Mg₁₀AlAs (Amm2, #38) by PBEsol => formation energy per atom -0.03 eV/atom
Pb₃ZrSn₂O₉ (P3̄m1, #164) by PBE => lowest zone-center optical phonon frequency (negative if imaginary) -118.2 cm⁻¹
Zn2As2O7 (C2/m) by PBE => mean bond length between the As site and its 4 nearest neighbours 1.724 Å
ZnIn₂Se₄ (Aem2, #39), +1.2% (001) biaxial strain by PBEsol => unit cell dimension a 8.131 Å, unit-cell parameter b 8.139 Å, c 11.34 Å, ρ 5.409 g cm⁻³, nearest-neighbor distance averaged over all atoms 2.524 Å, shortest Se–neighbor distance in the first coordination shell 2.452 Å; vs experiment: unstrained ZnIn2Se4 (defect chalcopyrite, I-4): density = 5.44 g/cm³